Simulation summary

r2SCAN meta-GGA run on GaN–Ta₀.₈Ba₀.₂O₂.₂ interface (remark: a learned potential made the glass) finished: dielectric layer mass density = 6.72 g/cc, high-frequency dielectric constant of the insulator = 3.69
r²SCAN+rVV10 run on Ru(10-10) covered by Sr₂Nb₅O₉(001) finished: interface separation energy = 2.79 J m⁻², shortest nearest-neighbour distance across the interface = 2.20 Å, contact potential difference = -1.87 eV
r²SCAN+rVV10 with HSE06 band edges run on HfSiO₄(101) on a Ba₃P₂O₈(01-15) substrate finished: valence band lineup (HfSiO₄ measured from Ba₃P₂O₈) = -0.0699 eV, conduction band lineup (HfSiO₄ measured from Ba₃P₂O₈) = 0.162 eV
r²SCAN+rVV10 run on rhombohedral Al₂O₃(0001) covered by RbLaS₂(10-14) finished: interface separation energy = 1.31 J m⁻², shortest nearest-neighbour distance across the interface = 2.21 Å, interfacial dipole = 0.777 eV
r²SCAN+rVV10 with HSE06 band edges run on P42/mnm V8N(100) on R-3m KNdTe2(10-11) (remark: this method failed a lab check: a barrier's change between two metals on one substrate; 4f levels left out) finished: n-type barrier height = 0.216 eV, p-type barrier height = 1.37 eV
r²SCAN+rVV10 with HSE06 band edges run on InGaAs₂(100) [zincblende (110)] on a Pb₂O₃(10-1) substrate, lattice match 2 finished: valence band lineup (InGaAs₂ measured from Pb₂O₃) = 1.54 eV, conduction band lineup (InGaAs₂ measured from Pb₂O₃) = 0.109 eV
r²SCAN+rVV10 with HSE06 band edges run on Bi₂GeTe₄(0001) on a WO₃(001) substrate finished: valence band lineup (Bi₂GeTe₄ measured from WO₃) = 2.01 eV, conduction band lineup (Bi₂GeTe₄ measured from WO₃) = 0.693 eV
a dielectric-dependent hybrid+SOC run on K₀.₅Ag₀.₅SbO₃/La₀.₅Bi₀.₅Ga₀.₇₅Sc₀.₂₅O₃, coherently strained to (001)-oriented SrTiO₃ finished: valence band lineup (K₀.₅Ag₀.₅SbO₃ measured from La₀.₅Bi₀.₅Ga₀.₇₅Sc₀.₂₅O₃) = -0.292 eV, calculated band gap of K₀.₅Ag₀.₅SbO₃ = 1.16 eV, calculated band gap of La₀.₅Bi₀.₅Ga₀.₇₅Sc₀.₂₅O₃ = 3.94 eV
r2SCAN meta-GGA run on GaFeMn in Pnma finished: site magnetic moment (max.) = 3.38 Bohr magnetons, μ0M = 1.69 T, absolute value of the spin polarization at EF = 27 %, energy by which FM order is favored over the best competing order = 96 meV per magnetic atom
r²SCAN+rVV10 run on monolayer SnSe2 on Zn(0001) finished: unrelaxed work of adhesion = 0.694 J m⁻², interfacial separation d_int = 2.82 Å, contact work function = 4.33 eV, change in vacuum level upon adsorption of the 2D material = 0.736 eV
r²SCAN+rVV10 with HSE06 band edges run on HfTe₂/1L-SnS₂ junction (remark: this method failed a lab check: a barrier's change between two contacts, against spectra) finished: n-type barrier height = 0.267 eV, p-type barrier height = 2.20 eV
r²SCAN+rVV10 run on Si(110) covered by AlGaAs₂(112) [zincblende (110)], lattice match 3 finished: interface separation energy = 2.58 J m⁻², shortest nearest-neighbour distance across the interface = 2.37 Å, interfacial dipole = -0.350 eV
r²SCAN+rVV10 with HSE06 band edges run on Zr₃Te(110)/PrScO₃(100) interface (remark: this method failed a lab check: a barrier's change between two metals on one substrate; 4f levels left out) finished: n-type barrier height = 1.69 eV, p-type barrier height = 4.37 eV
r²SCAN+rVV10 run on Pm-3m MgAu(110) on Fm-3m TaN(100) finished: interface separation energy = 1.88 J m⁻², shortest nearest-neighbour distance across the interface = 2.35 Å, contact potential difference = 1.09 eV
HSE06+SOC run on InGaAs (In content 25%)/InAlAs (In content 62.5%), coherently strained to (001)-oriented InP finished: conduction band lineup (In₀.₆₂₅Al₀.₃₇₅As measured from In₀.₂₅Ga₀.₇₅As) = 0.289 eV, valence band lineup (In₀.₂₅Ga₀.₇₅As measured from In₀.₆₂₅Al₀.₃₇₅As) = 0.251 eV, calculated band gap of In₀.₂₅Ga₀.₇₅As = 0.609 eV, calculated band gap of In₀.₆₂₅Al₀.₃₇₅As = 1.15 eV
r²SCAN+rVV10 run on C2/c ZnSiO3(110) on I-42d CuInS2(101) finished: interface separation energy = 0.917 J m⁻², shortest nearest-neighbour distance across the interface = 2.12 Å, interfacial dipole = 0.456 eV
r²SCAN+rVV10 with HSE06 band edges run on GeF₂(100) on a polar orthorhombic ZrO₂(100) substrate finished: valence band lineup (GeF₂ measured from ZrO₂) = 1.66 eV, conduction band lineup (GeF₂ measured from ZrO₂) = 1.30 eV
r²SCAN+rVV10 run on YVO₄(100) covered by InSb(110) finished: interface separation energy = 0.549 J m⁻², shortest nearest-neighbour distance across the interface = 2.35 Å, interfacial dipole = 0.0279 eV
r²SCAN+rVV10 run on rhombohedral Ga₂O₃(01-12) covered by HfSi₂(010) finished: shortest nearest-neighbour distance across the interface = 2.07 Å, interfacial dipole = 0.0447 eV
r²SCAN with HSE06 band edges run on Y3Ge5 on SiGe(001) finished: n-type barrier height = 0.300 eV, p-type barrier height = 0.734 eV
r²SCAN+rVV10 run on InP(110) covered by LaOF(100) finished: interface separation energy = 1.26 J m⁻², shortest nearest-neighbour distance across the interface = 2.16 Å, interfacial dipole = -2.38 eV
r²SCAN+rVV10 with HSE06 band edges run on Pnma GeS(100) on P63/mmc WS2(0001) finished: valence band lineup (GeS measured from WS₂) = 0.347 eV, conduction band lineup (GeS measured from WS₂) = 0.532 eV
r²SCAN+rVV10 run on Al₆Ge₅(10-11) covered by MgGeN₂(010) finished: shortest nearest-neighbour distance across the interface = 1.85 Å, interfacial dipole = -0.737 eV
r²SCAN+rVV10 run on Ca₂AsI(10-14) covered by Ac(100) (remark: this method failed a lab check: work of separation) finished: interface separation energy = 0.752 J m⁻²